Calculated properties

| Crystal | Symmetry | Case | Functional | Remark | Result |
|---|---|---|---|---|---|
| non-crystalline In–Ga–Zn oxide with [In]:[Ga]:[Zn] = 2:1:2 | - | Zn atom (bonded to 4 O at 1.91 to 2.05 Å), quenched structure 7, no defects | LAK on r2SCAN geometries | such values missed their lab check; a learned potential made the glass | quadrupole coupling C_Q of ⁶⁷Zn -20.8 MHz |
| one Li atom on free-standing monolayer 1H-MoS2 with one S vacancy in the top face, under 6% biaxial tensile strain | - | - | rev-vdW-DF2 on r2SCAN+rVV10 geometries | not checked against measurements | barrier to pass through the sheet from where it lands (from above) 2.21 eV; barrier to pass through the sheet from where it lands (from below) 2.31 eV |
| TiO2 | P42/mnm | (111) surface, rutile-type structure, 15.3 Å slab, with a stepped cut in a cell of 5.46 × 10.69 Å at 102°, for the O atom 0.57 Å below the outermost atom | DFT (r2SCAN) | may depend on the slab's thickness; the clean faces are a reconstruction, which may need heat to form | Bader charge -1.02 e; shortest O-Ti distance 1.799 Å |
| bromine-modified β-Si3N4(10-10), obtained from the clean surface by replacing 1.5 N/nm² with 3 Br apiece | - | reaction N(surface) + 3 HBr(g) → 3 Br(surface) + NH3(g), 1.32 nm² slab cell | rev-vdW-DF2//r2SCAN+rVV10 | not checked against measurements; a rebuilt layer, which a real surface needn't reach | mean reaction energy (from zero up to this coverage) -5.24 eV; mean reaction energy (from 0.8 per nm² up to this coverage) -3.43 eV |
| OH- and H-covered (10-10) face of AlN (one OH on each topmost aluminum, one H on each topmost nitrogen) | - | etch step *Al + *NH + HCl(g) + H2O(g) → *Al-Cl + *NH-H + H2O(g) (HCl splitting its H-Cl bond over Al and NH, with H2O as the proton's relay), A_cell = 0.93 nm² | RPBE//r2SCAN+rVV10 | not checked against measurements; a higher saddle may lie on the way; a lower path may exist; the saddle covers only a later part of the step; the surface is metastable, as it has a lower form | activation barrier (from the adsorbed state) 2.71 eV; transition-state energy (relative to the separated reactants) 2.57 eV |
| gaseous H2CN | - | name: methaniminyl radical | binary-encounter-Bethe (BEB) theory on G0W0 levels//ωB97X-D3(BJ) | not checked against measurements | total electron-impact ionization cross section at 100 eV 4.21 Å²; total electron-impact ionization cross section at 200 eV 3.44 Å²; total electron-impact ionization cross section at 500 eV 2.06 Å²; total electron-impact ionization cross section at 1000 eV 1.26 Å² |
| BN | F-43m | vanadium (V, which isn't a vacancy) on B's site, net spin 1 μB at charge +1 and 2 μB at charge 0 | hybrid DFT (HSE06) | - | transition level above valence band (+1/0) 1.91 eV; transition level below conduction band (+1/0) 3.88 eV |
| α-alumina | R-3c | Y_Al-N_O, charge 0, spin 1/2, about C1 symmetry, nucleus: Al with 5 O at 1.83 to 1.99 Å and 1 N at 1.92 Å, 1.92 Å from the atom with the most spin | hybrid DFT (HSE06) | - | net spin on the atom (in its Voronoi cell) 0.001 electrons; net s spin on the atom (in its PAW sphere) -0.003 electrons; net p spin on the atom (in its PAW sphere) -0.003 electrons; net d spin on the atom (in its PAW sphere) 0.002 electrons |
| non-crystalline In–Ga–Zn oxide with [In]:[Ga]:[Zn] = 1:4:1 | - | O atom (bonded to 2 Ga and 1 Zn; 3.50 Å from the defect) at interstitial H (charge -1; as H on metal; nearest metals Ga at 1.6 Å, Zn at 2.4 Å, Ga at 2.8 Å, Zn at 2.9 Å and Ga at 3.0 Å) | DFT (r2SCAN) | such values missed their lab check; a learned potential made the glass; usually not the lowest form at this charge | quadrupole coupling C_Q of ¹⁷O 5.57 MHz; field-gradient asymmetry η 0.33 |
| HfC (hafnium carbide) | Fm-3m | tensile loading in the [111] direction, uniaxial stress state | DFT (r2SCAN) | not checked against measurements; in r2SCAN an instability sets in before the peak | engineering tensile strain at the peak stress 35 % |
| gas-phase proton-transfer reaction SiI3OCH3 + HI → SiI4 + CH3OH | - | - | ωB97X-D3(BJ) | - | Si-I distance (new bond in the first product) 2.40 Å; Si-I Mayer bond order (new bond in the first product) 1.23; Hirshfeld charge on the Si in the first product 0.15 e; H-O distance (new bond in the second product) 0.96 Å; H-O Mayer bond order (new bond in the second product) 0.98 |
| 2-atom Nb cluster on α-SiO2(101) (cristobalite) with a surface F density of 4.9 nm⁻² | - | lowest-energy structure found, unreacted with the surface | DFT-PBEsol | the same calculation in r2SCAN+rVV10 missed its lab check; rests on an intact structure that is metastable against reacting with the surface; the program warned about an electronic state; the flat form isn't level | binding energy per atom against free atoms (positive if bound) 3.21 eV |
| PtAl | P2_13 | free-standing (100) slab, 0.73 nm thick,, 6-atomic-layer slab, both surfaces Al/Pt-terminated and cut 0.92 Å above the next Al/Pt layer, ordered N adlayer on the top surface at 4.2 atoms/nm² | DFT (r2SCAN) | not checked against measurements; the adsorbed layer is unstable against desorbing as molecules | adsorption energy per N atom (against ½ N2, negative if bound, without zero-point energy) 0.67 eV |
| Si-N bond breaking by H2PO4⁻(aq) in SiCN modeled as a Si(CH3)(NH2)2-NHSiH3 cluster | - | extra explicit waters: 3, etchant: 1 M, mechanism: associative | ωB97M-V/SMD//B3LYP-D4 | this method missed its lab check; probably overstates the barrier, as another protonated group would leave first; ωB97M-V's Si-N barriers are far below those from measured etch rates | gas-phase electronic part of the Gibbs energy barrier at 25 °C 59.5 kJ/mol; continuum solvation part of the Gibbs energy barrier at 25 °C -18.1 kJ/mol; zero-point part of the Gibbs energy barrier at 25 °C -3.9 kJ/mol; thermal enthalpy part of the Gibbs energy barrier at 25 °C -2.1 kJ/mol; entropic (-TΔS) part of the Gibbs energy barrier at 25 °C 3.4 kJ/mol |
| amorphous Ga2O3 | - | O atom (bonded to 3 Ga; 3.81 Å from the defect) at an O vacancy (charge +2; the missing O was bonded to 2 Ga; nearest metals Ga at 2.5 Å, Ga at 2.9 Å, Ga at 3.2 Å, Ga at 3.4 Å and Ga at 3.6 Å) | HSE06 on r2SCAN geometries | such values missed their lab check; a learned potential made the glass; includes a lasting rearrangement of the glass | quadrupole coupling C_Q of ¹⁷O 6.35 MHz |
| amorphous ternary oxide containing indium and gallium in a mole ratio of 1 to 5 | - | O atom (bonded to 1 In and 2 Ga at 1.88 to 2.06 Å), quenched structure 7, no defects | r2SCAN with semicore states | such values missed their lab check; a learned potential made the glass | quadrupole coupling C_Q of ¹⁷O 6.39 MHz |